DFT results

Compound & Symmetry & System & Functional & Remark & Result & observed \\
\hline
RhBi2 & P21/c & (001) surface, 9.3 Å film & r2SCAN+D3(BJ)-ATM & - & density of states within about 0.2 eV of the Fermi energy 0.603 states/eV per atom & - \\
PtLaGe$_{3}$(1 0 0) & I4mm, #107 & d$_{slab}$ = 9.0 Å & PBEsol & - & surface energy σ 0.91 J/m^2 & - \\
Cu$_{8}$Ti & I4/mmm, #139 & - & PET-OMAD-S (machine-learned potential) & - & C44 84.66 GPa; polycrystalline Poisson's ratio ν (Hill average) 0.359; polycrystalline longitudinal sound velocity 4.998 km s⁻¹; polycrystalline transverse sound velocity 2.347 km s⁻¹; θ$_{D}$ from elastic constants 344.7 K & - \\
ZnAgYLa & F-43m, #216 & - & r2SCAN & - & theoretical electronic band gap 0.00 eV & - \\
Al$_{2}$Mo(0 0 1) & Cmcm, #63 & d$_{slab}$ = 5.5 Å & PET-MAD-S 1.6 (machine-learned potential) & - & surface energy σ 2.36 J/m^2 & - \\
KLuO2 & P63/mmc & (11-20) surface, 8.4 Å film & HISS+SOC & - & theoretical electronic band gap 3.49 eV & - \\
strontium nickelate (SrNiO$_{3}$) & P6$_{3}$mc, #186 & - & PET-OMAD-S+D3(BJ) (machine-learned potential) & without LO-TO splitting & highest optical phonon frequency at Γ 679 cm-1 & - \\
barium metatitanate (BaTiO$_{3}$) & C222$_{1}$, #20 & Hf-for-Ba substitution (site 1 of 2), substitution level 1/6 & PBEsol & doubtful: the result may have an error that comes from the set-up or the analysis & average nearest-neighbor distance at the 12-coordinate dopant site 2.684 Å & - \\
Co3AuSb12 & R-3 & neutral Co-on-Sb antisite (next to 2 Co), 32-atom cell & r2SCAN & - & maximum host-atom displacement Δr$_{max}$ 0.358 Å & - \\
Zn$_{4}$Se$_{3}$Te & Amm2, #38 & neutral Zn vacancy (next to 3 Se and 1 Te), 32 atoms per supercell & PBEsol & doubtful: the moment doesn't fit the electron count, so bands are partly filled on this k-mesh & net spin magnetic moment per cell 0.666 μB; maximum local spin moment 0.128 μB & - \\
Sr$_{3}$Ga$_{3}$Ge$_{2}$TaO$_{14}$ & P321, #150 & Si-for-Ga substitution, substitution level 1/6 & r2SCAN+rVV10 & - & substitution energy -0.49 eV & - \\
VRb$_{2}$Br$_{6}$ & Fm-3m, #225 & - & PBEsol & - & density of states within about 0.4 eV of the Fermi energy 0.444 states/eV per atom; near-E$_{F}$ spin polarization 96.79 %; maximum local spin moment 1.054 μB & - \\
B2 PdMn & - & - & r2SCAN & not the ground state & density of states within about 0.4 eV of the Fermi energy 0.431 states/eV per atom; near-E$_{F}$ spin polarization -32.65 %; maximum local spin moment 4.242 μB & PdMn (P4/mmm): ordered moment 4.4 μB (for Mn, neutron diffraction) \\
Cd4ZnSTe4 & R3m & - & HSE06 & - & formation energy -0.61 eV/atom & - \\
Ge$_{2}$Si(10-10) & P-3m1, #164 & 3.4-Å-thick slab passivated with hydrogen & PBEsol & - & ionization potential (IP) 5.09 eV & - \\
InBiS2 & P21/m & (010) surface, 11.1 Å film & SG4 & - & ionization potential (IP) 4.99 eV & - \\
MgHgS2 & I-42d & As substituting for S, 1 in 16 & PBEsol & doubtful & net spin magnetic moment per cell 0.110 μB; maximum local spin moment 0.036 μB & - \\
Pd$_{2}$Ta(1 0 0) & Immm, #71 & d$_{slab}$ = 4.3 Å & rev-vdW-DF2 & - & density of states within about 0.2 eV of the Fermi energy 0.968 states/eV per atom & - \\
Mg4CuGa & C2/c & - & r2SCAN & - & cell parameter a 7.956 Å; cell parameter along the b axis 12.24 Å; c-axis length 5.093 Å; density 3.303 g/cm3; mean nearest-neighbour distance 2.672 Å; β angle of the conventional unit cell 110.8 deg & - \\
SnIn$_{6}$Ca & P4/mmm, #123 & Cd-for-In substitution (site 1 of 2), substitution level 1/24 & PBEsol & - & substitution energy 0.16 eV & - \\
NiCr$_{2}$B$_{2}$ & P4/mbm, #127 & C-for-B substitution, substitution level 1/16 & BLYP & doubtful: it includes the strain energy of another functional's geometry & substitution energy 1.20 eV & - \\
TlLiSe$_{2}$ & I-42d, #122 & Cd-for-Tl substitution, substitution level 1/8 & PBEsol & - & theoretical largest E$_{g}$ near the Fermi energy 0.853 eV; theoretical E$_{LUMO}$ − E$_{HOMO}$ 0.000 eV & - \\
HgCd$_{4}$S$_{4}$Te & Imm2, #44 & - & PET-OMat-S (machine-learned potential) & - & formation energy -0.49 eV/atom & - \\
scandium(II) oxide (ScO) & R-3m, #166 & (11-20) facet, d$_{slab}$ = 9.8 Å & HSE06 & - & work function Φ 2.62 eV & - \\
Ga4B2As5Sb & P3m1 & neutral B vacancy (site 1 of 2), 36-atom cell & HSE06 & doubtful & net spin magnetic moment per cell 0.500 μB; maximum local spin moment 0.078 μB & - \\
In$_{7}$Te$_{10}$ & R32, #155 & Al-for-Te substitution (site 3 of 5), substitution level 1/20 & DD-RSH-CAM & - & theoretical largest E$_{g}$ near the Fermi energy 1.048 eV; theoretical E$_{LUMO}$ − E$_{HOMO}$ 1.048 eV; net spin magnetic moment per cell 1 μB; maximum local spin moment 0.178 μB & - \\
Mo$_{3}$VN$_{4}$ & P-6m2, #187 & - & PET-OMAD-S (machine-learned potential) & - & θ$_{D}$ from elastic constants 665.1 K & - \\
Ga$_{5}$N$_{2}$As$_{2}$Sb & R3m, #160 & Ge-for-As substitution (site 1 of 2), substitution level 1/8 & r2SCAN+D3(BJ)-ATM & doubtful: the moment doesn't fit the electron count, so bands are partly filled on this k-mesh & net spin magnetic moment per cell 0.554 μB; maximum local spin moment 0.048 μB & - \\
AuAgS$_{2}$ & P2$_{1}$/c, #14 & - & HISS+SOC & - & theoretical largest E$_{g}$ near the Fermi energy 1.238 eV; theoretical E$_{LUMO}$ − E$_{HOMO}$ 1.238 eV & - \\
Sb$_{4}$Te$_{3}$ & C2/m, #12 & Pb-for-Sb substitution (site 4 of 4), substitution level 1/24 & r2SCAN+D3(BJ) & doubtful & cell parameter a 7.446 Å; c-axis length 28.39 Å; volume change per atom 0.453 % & - \\
Al$_{3}$GaIn$_{2}$As$_{6}$ & P1, #1 & - & LDA & - & theoretical largest E$_{g}$ near the Fermi energy 0.530 eV; theoretical E$_{LUMO}$ − E$_{HOMO}$ 0.530 eV & - \\
Mo2IrRh5 & Amm2 & - & PBEsol & - & density of states within about 0.4 eV of the Fermi energy 0.764 states/eV per atom & - \\